Simulation summary

* Hf$_{0.5}$Zr$_{0.5}$O$_{2}$ (polar orthorhombic Pca2₁) doped with Ba on 6.25% of the cation sublattice and charge-balanced by vacancies on 3.12% of O sites, clamped to the polar phase's (001) plane at +2% biaxial strain, in its own lowest orientation, one quasi-random Hf15Zr15Ba2O62 cell: r2SCAN+rVV10 volume per cation site 34.64 Å³, mean in-plane stress (positive if tensile) 3.8 GPa
* TS for inward diffusion of O at Al-terminated Al$_{3}$Ti(110), the most weakly bound atom of an adsorbed layer of 5.7 O atoms/nm² (4 per cell), with the others left on the surface, between its most stable site on the surface and that up to 2.15 Å deep: rev-vdW-DF2 (remark: the highest saddle may be that of a move along the surface; the saddle leads to a state with another adatom moved) height of O above the clean surface's top atoms 0.24 Å, distance from O to the nearest other O of the layer 2.54 Å
* niobium nitride (NbN) in Fm$\bar{3}$m, under a constant hydrostatic tension of 2 GPa, in tension along [111], other stresses relaxed, stress and strain counted from the hydrostatic state: DFT (r2SCAN) (remark: in r2SCAN the structure is unstable, or nearly so, even before it's strained) distance between the Nb-N neighbours that the load stretches most (at 27.5% tensile strain) 2.332 Å, distance between the Nb-N neighbours that the load stretches most (at 30% tensile strain) 2.350 Å, distance between the Nb-N neighbours that the load stretches most (at 32.5% tensile strain) 2.369 Å, distance between the Nb-N neighbours that the load stretches most (at 35% tensile strain) 2.390 Å, distance between the Nb-N neighbours that the load stretches most (at 37.5% tensile strain) 2.412 Å, distance between the Nb-N neighbours that the load stretches most (at 40% tensile strain) 2.434 Å
* clean (100) face of silicon with p(2×2)-ordered buckled dimers, band of the Mo-O stretch of O bonded to Mo and Si (one mode per cell) at the reacting site after the step MoO2Cl2 → MoO2Cl* + Cl*, 1.2 nm² cell: DFT (PBEsol) (remark: not checked against measurements; the product may have lower forms) infrared intensity (per cell, field normal to the surface) 0.4 km/mol
* O interstitial near where Al$_{2}$O$_{3}$ meets the (0001) face of GaN, 5.1 Å into the amorphous Al2O3 from interface 2, the N face, (000-1), of GaN against Al2O3, bonded to 2 Al + 1 O at charge 0, bonded to 3 Al at charge -2: TASK (remark: one site in one model; a metastable level in HSE06; the defect moves or rebonds away from this site; its depth differs with its charge; the same calculation in HSE06 missed its lab check) transition level above valence band of GaN (0/-1) 0.64 eV, transition level above valence band of GaN (-1/-2) 0.12 eV
* HfF$_{4}$(100), ligand transfer F* + GaCl3 → Cl* + GaFCl2, which hands Cl to a top Hf atom (originally bonded to 6 F), 1.52 nm² cell: HSE06-D3(BJ)//r2SCAN+rVV10 (remark: not checked against measurements) adsorption energy before reaction (negative if bound) -1.26 eV, reaction energy (from the separated reactants to the separated products) 0.57 eV, reaction energy (from the separated reactants to the adsorbed products, before desorption) -0.89 eV, desorption energy of the gaseous product 1.47 eV
* a free-standing (111) film of 4 cation layers cut from brookite (Pbca) TiO2, indexed on a 9.2 × 5.4 × 5.1 Å cell, with 4 HF taken up on each face per 74 Å² cell: one-shot HSE06 on r2SCAN+rVV10 orbitals and geometries (remark: not checked against measurements; sensitive to the arrangement of H; one-shot gaps come out too wide in this compound; the k-mesh can miss a band edge) electron affinity (mean of both faces) 4.48 eV, calculated band gap (counting any surface states) 4.43 eV
* non-crystalline In-Ga oxide of metal composition In:Ga = 1:2, Ga atom (bonded to 4 O at 1.81 to 1.90 Å), defect-free, quenched sample 3: HSE06 on r2SCAN geometries (remark: such values missed their lab check; a learned potential made the glass) quadrupole coupling C_Q of ⁷¹Ga 22.0 MHz
* non-crystalline In-Ga oxide of metal composition In:Ga = 2:1, O atom (neighbours In at 2.05 Å (which has 6 O), In at 2.12 Å (6 O), In at 2.17 Å (6 O), In at 2.65 Å (5 O); 2.75 Å from the defect) at an O vacancy (charge 0; the missing O was bonded to 2 In and 1 Ga; nearest metals In at 1.6 Å, Ga at 1.7 Å, In at 2.6 Å, In at 3.3 Å and In at 3.6 Å), 1 eV broadening, energy scale calibrated to ZnO's measured peak: r2SCAN with half a core hole (remark: such values missed their lab check; a learned potential made the glass) onset of the O K-edge absorption (where the cross-section reaches 0.25 Mb) 530.98 eV, centroid of the O K-edge absorption (over 528 to 548 eV) 538.27 eV, peak energy of the O K-edge absorption (1st of 3 peaks) 534.1 eV, peak energy of the O K-edge absorption (2nd of 3 peaks) 536.5 eV, peak energy of the O K-edge absorption (3rd of 3 peaks) 539.3 eV
* CH$_{3}$ adsorbate on Si-terminated NiSi$_{2}$(111) bearing 9.5 Cl atoms nm⁻², 1.15 nm² cell: rev-vdW-DF2 (remark: this method missed its lab check on clean surfaces; the surface itself rearranges; the layer rearranges into a higher form than its reference, and a lower one may exist) adsorption energy (negative if bound) -1.79 eV, change in adsorption energy from the clean surface (positive if weaker) 0.91 eV
* reaction MoCp2Cl2(g) + 10/3 O3(g) → Mo(s) + Cl2(g) + 10 CO(g) + 5 H2(g): optB88-vdW//rev-vdW-DF2 (remark: this method missed its lab check, putting depositions too far uphill) electronic reaction energy -11.02 eV, reaction free energy with each gas at 1 bar (200 °C) -20.72 eV, reaction free energy with each gas at 1 bar (300 °C) -22.45 eV, reaction free energy with each gas at 1 bar (400 °C) -24.18 eV
* HfO$_{2}$/SiO$_{2}$ stack on Si(110), Si dangling bond (backed by three Si, a centre of the Pb family) with added F near the interface, 0.9 Å into the Si from interface 1, the upper (110) face of Si against SiO2: DFT (r2SCAN) (remark: one site in one model; the site was built around H, so may be tight; a lower structure may be missing; not checked against measurements) passivation reaction energy (negative if exothermic) exchanging atoms with F2 molecules (Fermi level at mid-gap of Si) -4.25 eV, passivation reaction energy (negative if exothermic) from HF, releasing 1/2 H2 (Fermi level at mid-gap of Si) -1.43 eV